Simulation summary

- the aqueous oxidation of the Ge-Ge bond of GeH-Ge at a corner of a ten-atom cage cut from germanium and capped with H, as on a (111) face (a cluster model of germanium) by H2O2, 3 further explicit waters, etchant at 1 mol/L, one-step oxidation: ωB97M-V/C-PCM//B3LYP-D4 (remark: this method missed its lab check; the change with temperature is unreliable; B3LYP-D4 and ωB97M-V disagree, so the saddle may be misplaced; probably too high, as this functional overestimates saddles with a long O-O bond; ωB97M-V's barriers for Ge and SiGe are far above those from measured etch rates) log10 of the Eyring rate constant per bond (s⁻¹) at 80 °C and 1 M etchant -15.1
- 4H-silicon carbide [P63mc, hexagonal], interstitial F neighboring substitutional Al on the Si site, 4H polytype, charge -1, spin 1/2, on the hexagonal site of Si, about C1 symmetry, nucleus: Si with 1 F at 1.83 Å and 4 C at 1.90 to 1.93 Å, 1.9 Å from the atom with the most spin: PBEsol on HSE06 geometries (remark: this charge is never the stable one; the isotropic part lacks core polarization) Si-29 contact hyperfine constant 16.8 MHz, anisotropic ²⁹Si hyperfine constant b (A∥ = a + 2b) 0.69 MHz
- alpha-quartz silica, substitutional N on the O site neighboring substitutional Hf on the Si site, charge +2, spin 1/2, about C1 symmetry, nucleus: Si with 3 O at 1.58 to 1.70 Å and 1 N at 1.80 Å, 1.8 Å from the atom with the most spin: DD-PBE0 on HSE06 geometries spin-up minus spin-down electron count in the atom's Voronoi cell 0.010 electrons
- monoclinic HfO2 [P21/c], Sn on Hf's site next to Ta on Hf's site, net spin 0 μB at charge -1 and 1 μB at charge -2, in a metastable form at charge -1: HISS (remark: such barriers missed their lab check, and real ones can be far lower) electron capture barrier E_b (classical, CCD, initial charge state q = -1) 0.01 eV, Marcus electron-capture barrier, q = -1 0.01 eV
- O_i point defect near the interface of a-HfO2 on a-InGaZn4O7, 0.5 Å into the amorphous InGaZn4O7 from interface 1, bonded to 2 O at charge +2, bonded to 2 Hf + 1 Zn at charge -2: r2SCAN meta-GGA (remark: one site in one model; a metastable level in HSE06; the glass itself may hold the carrier; includes a wider rearrangement of the stack; the defect moves or rebonds away from this site; the same calculation in HSE06 missed its lab check) (-1/-2) charge transition level above the VBM of amorphous InGaZn4O7 0.96 eV
- non-crystalline Al2O3 carrying 7.2 fluorine atoms per nm² of surface, C atom (in CF; bonded to F, and to O and Al of the surface) of reacted CF2 (split into CF (on Al and O) and F (on Al)), coverage 0.90 per nm²: HSE06 ΔSCF on r²SCAN+rVV10 geometries (remark: not checked against measurements; one small patch, and a learned potential made the glass; the surface is metastable, as it has a lower form; other products may be lower; less sure, as electrons probably drifted into a level that the hole pulls down) ΔE_B(C 1s) relative to C bound to 2 F in CF2(g) -2.31 eV
- MFM capacitor at 0 V (ferroelectric: Pca21 Hf0.5Zr0.5O2 (111), both electrodes: Pt (111)), 6 cation planes thick, ordered alloy, fcc Pt strained to fit the film, abrupt single-domain model, polarization counted from cubic fluorite, with Al in place of all the outermost cations and 1/2 O removed for each outermost cation at its top interface, polarized toward the top interface: LDA on r²SCAN+rVV10 geometries (remark: not checked against measurements; an electrode reconstructed; an electrode reconstructed in the reference capacitor) top-interface n-type SBH change from its stoichiometric value 0.44 eV
- atomic I adsorbed on Ru(0001) precovered with 1.3 dmbd per nm², 1.59 nm² cell, dmbd: 2,3-dimethylbutadiene: RPBE//rev-vdW-DF2 (remark: the same calculation in rev-vdW-DF2 missed its lab check on clean surfaces; the clean surface's cell may differ in width) change in adsorption energy relative to the clean surface (positive = weaker binding) 0.17 eV
- pristine Ta(110), Cl atom (bonded to 4 Ta of the surface) of reacted MoCl5 (split into Mo (on Ta) and 5 × Cl (on Ta)), coverage 0.81 per nm²: r²SCAN ΔSCF on r²SCAN+rVV10 geometries (remark: its lab check passed, but had no case like this; other products may be lower) Cl 2p3/2 binding energy (referenced to the Fermi level, calibrated to one measured line) 199.85 eV
- pre-reaction complex of the gas-phase protolysis Zn(C2H5)2 + (CH3)3CNH2 → Zn((CH3)3CNH)(C2H5) + C2H6, singlet: ωB97M-V//ωB97X-D3(BJ) (remark: not checked against measurements) ΔH(298 K) relative to separated reactants -47.7 kJ/mol
- pristine Ni(111), ordered monolayer of the thiol C11H25NS (R-SH → RS* + ½ H2, R = 11-aminoundecyl), 4.81 molecules per nm², 1 per cell: BEEF-vdW on rev-vdW-DF2 geometries (remark: not checked against measurements) grafting energy per molecule from the vapour onto the ungrafted surface (favourable when negative) -1.86 eV, bare-substrate work function 5.28 eV
- V-doped 3C-SiC (F-43m) with 3.12% of the Si sites substituted (1.5×10²¹ cm⁻³), periodic array of neutral dopants, at the undoped r2SCAN lattice, site symmetry -42m, no spin-orbit coupling: HSE06 on r²SCAN geometries (remark: not checked against measurements; another form is close in energy, and other methods may prefer it) calculated mean energy of the majority-spin in-gap impurity band above the valence band maximum 0.48 eV, calculated lower edge of the majority-spin in-gap impurity band relative to the VBM 0.45 eV, calculated top of the majority-spin in-gap impurity band relative to the VBM 0.55 eV, occupied fraction of the impurity-derived majority-spin gap states 100 %, V site-projected character of the majority-spin impurity band (IB) within the bandgap 70 %, total projected weight on V's neighbors of the in-gap impurity states in the majority spin channel 8 %